First-principles data

Formula, Space group, expt., Theory, Result
Ni₉O₁₀, C2/m, -, r²SCAN+U, density ρ 6.39 g/cc
CuRbO, I4/mmm, -, r²SCAN, density ρ 4.19 g/cc; E_hull (compound itself excluded from the hull) -56 meV/atom; cohesive energy (E_coh) 3.55 eV atom⁻¹
SnNbHfB, P6₃mc, -, PBE, density ρ 9.48 g/cc; E_hull (compound itself excluded from the hull) 47 meV/atom; cohesive energy (E_coh) 6.24 eV atom⁻¹; total DOS at the Fermi energy 0.38 per eV per atom
γ′-AlNi₃, -, density = 7.4 g/cm³ (L12), BEEF-vdW, density ρ 7.31 g/cc; total DOS at the Fermi energy 0.82 per eV per atom
BeRh₂Sc, Fm3̄m, -, r²SCAN, density ρ 7.90 g/cc; E_hull (compound itself excluded from the hull) 115 meV/atom; cohesive energy (E_coh) 5.42 eV atom⁻¹; total DOS at the Fermi energy 0.48 per eV per atom
GaLaI, P3̄m1, -, r²SCAN+rVV10, density ρ 5.76 g/cc; E_hull (compound itself excluded from the hull) -49 meV/atom; cohesive energy (E_coh) 4.21 eV atom⁻¹; total DOS at the Fermi energy 0.14 per eV per atom
Ni₃Sr₄C₅, C2/m, -, r²SCAN, density ρ 4.59 g/cc; cohesive energy (E_coh) 5.12 eV atom⁻¹; total DOS at the Fermi energy 0.21 per eV per atom
NbC, P-6m2, "NbC (NaCl type, Fm-3m): cohesive energy = 8.31 eV per atom; NbC (face-centred cubic, Fm-3m): density = 7.82 g/cm³", r²SCAN, density ρ 7.48 g/cc; E_hull (compound itself excluded from the hull) 438 meV/atom; cohesive energy (E_coh) 7.23 eV atom⁻¹; total DOS at the Fermi energy 0.48 per eV per atom
MoCuRbS₄, I4̄, -, r²SCAN, density ρ 3.43 g/cc; cohesive energy (E_coh) 4.02 eV atom⁻¹
VCs₃F₆, I4/m, -, r²SCAN+rVV10, density ρ 4.58 g/cc; E_hull (compound itself excluded from the hull) -19 meV/atom; cohesive energy (E_coh) 4.48 eV atom⁻¹
Os₃CeB₂, P6/mmm, -, r²SCAN, density ρ 15.11 g/cc; E_hull (compound itself excluded from the hull) 42 meV/atom; cohesive energy (E_coh) 7.19 eV atom⁻¹; total DOS at the Fermi energy 0.68 per eV per atom
SrCd2As2, P-3m1, -, r²SCAN+rVV10, density ρ 6.03 g/cc; E_hull (compound itself excluded from the hull) -93 meV/atom; cohesive energy (E_coh) 2.93 eV atom⁻¹
CdBiTlSe₃, R3m, -, r²SCAN+rVV10, density ρ 7.18 g/cc; E_hull (compound itself excluded from the hull) 29 meV/atom; cohesive energy (E_coh) 2.94 eV atom⁻¹
Tc₃Nb, Fm3̄m, -, r²SCAN, density ρ 10.58 g/cc; E_hull (compound itself excluded from the hull) 189 meV/atom; cohesive energy (E_coh) 6.33 eV atom⁻¹; total DOS at the Fermi energy 1.29 per eV per atom
D019 MgCd3, P63/mmc, -, r²SCAN, density ρ 7.16 g/cc; E_hull (compound itself excluded from the hull) -4 meV/atom; cohesive energy (E_coh) 1.29 eV atom⁻¹; total DOS at the Fermi energy 0.28 per eV per atom
K2SrSn4, I4/mcm, -, r²SCAN, density ρ 4.00 g/cc; E_hull (compound itself excluded from the hull) 68 meV/atom; cohesive energy (E_coh) 2.77 eV atom⁻¹; total DOS at the Fermi energy 0.11 per eV per atom
Ni₂Ti₃MgB₄, Pmmm, -, PBE, density ρ 5.08 g/cc; E_hull (compound itself excluded from the hull) 46 meV/atom; cohesive energy (E_coh) 5.92 eV atom⁻¹; total DOS at the Fermi energy 0.56 per eV per atom
AlLi₃P₂, Ibam, "AlLi3P2 (orthorhombic CaF2 superstructure, Ibca): density = 1.9 g/cm³ (pycnometry)", r²SCAN, density ρ 1.84 g/cc; E_hull (compound itself excluded from the hull) -79 meV/atom; cohesive energy (E_coh) 3.38 eV atom⁻¹
delafossite PtCoO₂, -, -, r²SCAN+U, density ρ 11.57 g/cc; E_hull (compound itself excluded from the hull) -46 meV/atom; total DOS at the Fermi energy 0.09 per eV per atom
CaAuBi, P63mc, -, r²SCAN, density ρ 9.16 g/cc; E_hull (compound itself excluded from the hull) 33 meV/atom; cohesive energy (E_coh) 3.38 eV atom⁻¹; total DOS at the Fermi energy 0.07 per eV per atom
RbAuBr3, I4/mmm, -, r²SCAN+rVV10, density ρ 5.37 g/cc; E_hull (compound itself excluded from the hull) -4 meV/atom; cohesive energy (E_coh) 2.78 eV atom⁻¹
KMn2CuAs2, I4/mmm, -, r²SCAN, density ρ 4.36 g/cc; cohesive energy (E_coh) 3.26 eV atom⁻¹
KZn4P3, P4/mmm, -, r²SCAN, density ρ 4.08 g/cc; E_hull (compound itself excluded from the hull) 11 meV/atom; cohesive energy (E_coh) 2.51 eV atom⁻¹
AgPt₂Rb₃, Ibam, -, r²SCAN+rVV10, density ρ 5.85 g/cc; cohesive energy (E_coh) 2.69 eV atom⁻¹
LiBC₂N₄, Pc, -, r²SCAN, density ρ 3.34 g/cc; E_hull (compound itself excluded from the hull) 408 meV/atom; cohesive energy (E_coh) 5.45 eV atom⁻¹
PdF₂, P3̄1m, "PdF2 (phase not stated): cohesive energy = 3.46 eV per atom (heats of formation); PdF2 (tetragonal, P42/mnm): density = 5.8 g/cm³", r²SCAN, density ρ 5.87 g/cc; E_hull (compound itself excluded from the hull) 19 meV/atom; cohesive energy (E_coh) 3.35 eV atom⁻¹
BeYNS, P6₃mc, -, r²SCAN+rVV10, density ρ 3.92 g/cc; E_hull (compound itself excluded from the hull) 187 meV/atom; cohesive energy (E_coh) 5.72 eV atom⁻¹
ZrThI₈, I4̄, -, r²SCAN+rVV10, density ρ 5.97 g/cc; E_hull (compound itself excluded from the hull) 80 meV/atom; cohesive energy (E_coh) 3.55 eV atom⁻¹
ScLuAs₂, R3̄m, -, r²SCAN, density ρ 7.08 g/cc; E_hull (compound itself excluded from the hull) 6 meV/atom; cohesive energy (E_coh) 5.16 eV atom⁻¹; total DOS at the Fermi energy 0.10 per eV per atom
CaMnGa2Si, P4/nmm, -, r²SCAN, density ρ 4.63 g/cc; cohesive energy (E_coh) 3.58 eV atom⁻¹; total DOS at the Fermi energy 0.269 per eV per atom
VSrOF₅, P1, -, r²SCAN+rVV10, density ρ 4.24 g/cc; E_hull (compound itself excluded from the hull) 16 meV/atom; cohesive energy (E_coh) 5.23 eV atom⁻¹
HfPbF₆, R3̄, -, PBE, density ρ 7.01 g/cc; E_hull (compound itself excluded from the hull) 58 meV/atom; cohesive energy (E_coh) 5.23 eV atom⁻¹